Within r2SCAN, an In atom (bonded to 6 O; 3.05 Å from the defect) at an O vacancy holding two H (charge 0; as two H on metals; the missing O was bonded to 4 In; nearest metals In at 2.1 Å, In at 2.2 Å, In at 2.3 Å, In at 2.3 Å and In at 3.4 Å) in non-crystalline In–Ga–Zn oxide with [In]:[Ga]:[Zn] = 10:1:1 (remark: such values missed their lab check, which had only other elements; a learned potential made the glass) is found to have a nuclear quadrupole interaction constant C_Q(¹¹⁵In) of 246 MHz and a η_Q of 0.74.
Within r2SCAN+rVV10, Ca adatom on suspended graphene with a 5-7 tilt grain boundary (misorientation angle 21.8°) (TS for passing through the sheet) is found to have a normal distance to the central plane of the 2D layer of 0.06 angstrom, a net atomic charge of Ca from Bader analysis of 1.35 e, a Hirshfeld moment on Ca of 0.00 Bohr magnetons, a total magnetic moment of 0 Bohr magnetons, a minimum Ca–C separation of 2.02 angstrom and a sheet deformation energy of 10.00 eV.
rock salt GaN with Sc on 25% of the cation sites (stress-free, one quasi-random Ga36Sc12N48 cell) was studied in r2SCAN+rVV10 (remark: this method missed its lab check), where its energy difference from the wurtzite phase, E − E_wurtzite equals 436.0 meV per formula unit.
Within RPBE//rev-vdW-DF2, the reaction Ru(C2H5)Cp(CO)2* + O* → Ru(CH3CH)Cp(CO)2* + OH* on Ru(0001) (remark: this method puts whole depositions too far uphill) is found to have a reaction energy for separately adsorbed reactants and products of 0.30 eV.
the SO⁺ + F + 2e⁻ channel in electron ionization of gaseous SOF was studied in ωB97M-V//ωB97X-D3(BJ) (remark: not checked against measurements), where its E_th (thermochemical, 0 K) equals 14.01 eV.
Within RPBE//rev-vdW-DF2, the step in which adsorbed MoO₂Cl₂ and adsorbed B react to give adsorbed MoO₂Cl and adsorbed BCl on Mo(321) (remark: only an estimate, as no saddle converged) is found to have a ΔE‡ from the separately adsorbed reactants of 1.24 eV.
the aqueous equilibrium [Pb(H2O)6]²⁺ + C2H7NO ⇌ [Pb(C2H7NO)(H2O)4]²⁺ + 2 H2O (ligand, in any protonation state: ethanolamine) was studied in PBE0-D3(BJ)/SMD//B3LYP-D4 with no outer waters (remark: the same calculation in ωB97M-V/SMD missed its lab check; the method's mean absolute error on like measurements is 8.8 log units), where its log₁₀ K_bind (25 °C) equals 6.2.
a T-phase HfS₂ homobilayer with parallel AA stacking (atomic planes listed from the bottom, A/B/C for anions and a/b/c for cations) was studied in rev-vdW-DF2 (remark: not checked against measurements; sensitive to the choice of valence shells), where its vertical distance between the nearest atomic planes of adjacent layers equals 2.944 angstrom.
Within r2SCAN, an O atom (of a hydroxyl; neighbours Zn at 1.94 Å (which has 4 O), Zn at 1.95 Å (4 O), In at 2.56 Å (4 O); H at 0.995 Å; 1.0 Å from the defect) at interstitial H (charge -1; as a hydroxyl; nearest metals Zn at 2.4 Å, Zn at 2.4 Å, Zn at 2.4 Å, Zn at 2.9 Å and Zn at 3.0 Å) in amorphous InGaZnO4 (remark: such values missed their lab check; a learned potential made the glass; metals trap two of the electrons, and in HSE06 such forms are almost never as stable as charge +1; includes a lasting rearrangement of the glass; the sign means little, as η is near 1) is found to have a nuclear quadrupole coupling constant C_Q of ¹⁷O of 4.83 MHz and a η_Q of 0.94.
H at the Mo(110)/TaN(0001) coincidence interface with Ta-terminated WC-type TaN (A = 1.05 nm² per solute, coincidence lattice of 15:14 surface meshes, azimuthal rotation 0.4°, TaN strained by 1.4% and -0.7%) was studied in r2SCAN (remark: not checked against measurements; an idealized interface, with no sites tried inside the TaN; the host has moments that may be an artifact), where its free-surface segregation energy (interstitial, bulk Mo reference, solute on the TaN fracture face, negative = binding) equals -2.08 eV.
A vacancy of La next to interstitial H in hexagonal La2O3 in P-3m1 (charge -2, atom: O with 3 La at 2.29 to 2.33 Å, 2.5 Å from the defect) was studied in r2SCAN, where its O Bader charge q (ground state) equals -1.34 e and its shift in the QTAIM atomic charge of O from its value in the defect-free crystal equals 0.02 e.
An H atom (neighbours In at 1.81 Å (which has 4 O), In at 1.94 Å (5 O); nearest O at 2.56 and 2.64 Å) at an O vacancy holding two H (charge +2; as one H on metal and a hydroxyl; the missing O was bonded to 3 In; nearest metals In at 1.9 Å, In at 2.1 Å, In at 2.3 Å, In at 3.1 Å and Ga at 3.3 Å) in amorphous In-Ga-Zn oxide (In:Ga:Zn = 2:1:1) was studied in HSE06 on r2SCAN geometries (remark: such values missed their lab check, which had only other elements; a learned potential made the glass), where its nuclear quadrupole coupling constant C_Q of ²H equals 0.063 MHz and its η_Q equals 0.24.
Bis(2,4-dimethylpentadienyl)ruthenium adsorbed on amorphous Si3N4 with 4.3 NH2 and 4.3 NH per nm² (1.16 nm² cell) was studied in transition-state theory on HSE06-D3(BJ)//r2SCAN+rVV10 (remark: not checked against measurements; one patch of a glass that a learned potential made; the slab has a lower form), where its activation energy for molecular desorption from the Arrhenius equation at 250 °C equals 0.90 eV, its log10 of the molecular desorption rate constant in s⁻¹ at 150 °C equals 7.0, its log10 of the molecular desorption rate constant in s⁻¹ at 250 °C equals 9.1, its log10 of the molecular desorption rate constant in s⁻¹ at 350 °C equals 10.4 and its log10 of the molecular desorption rate constant in s⁻¹ at 450 °C equals 11.4.
Within HSE06 on r2SCAN geometries, an O atom (neighbours Ga at 1.83 Å (which has 3 O), Ga at 1.85 Å (4 O), Zn at 1.91 Å (4 O); 2.95 Å from the defect) at an O vacancy (charge +1; the missing O was bonded to 1 Ga and 2 Zn; nearest metals Ga at 1.8 Å, Zn at 2.1 Å, Zn at 2.2 Å, Ga at 2.9 Å and Ga at 3.3 Å) in amorphous Ga-Zn oxide (Ga:Zn = 1:1) (remark: not checked against measurements; a learned potential made the glass; this form is never the stable one in HSE06) is found to have a one-third of the trace of the ¹⁷O hyperfine tensor of -108 MHz, a principal ¹⁷O hyperfine coupling constant of smallest magnitude of -98.0 MHz, an intermediate-magnitude ¹⁷O A-tensor principal component of -99.0 MHz and a principal value of A(¹⁷O) with the largest magnitude of -128 MHz.
Within r2SCAN+rVV10, P21/c HfO₂ with 6.25% of the cations replaced by Mg and 12.5% by Ta (stress-free, Hf₂₆Ta₄Mg₂O₆₄ SQS supercell, one configuration) is found to have an effective coordination of Ta atoms of 6.3, an average first-shell bond length of Ta of 2.031 angstrom, an effective coordination of Hf atoms of 6.7, an average first-shell bond length of Hf of 2.121 angstrom, an effective coordination of Mg atoms of 6.4 and an average first-shell bond length of Mg of 2.149 angstrom.
MoH2(cyclo[CCHCHCHCH])Cp adsorbed on Si-terminated hexagonal MoSi2(10-11) was studied in rev-vdW-DF2 (remark: this method missed its lab check), where its formation energy relative to Mo(s), CH₄(g) and H₂(g) equals 9.52 eV.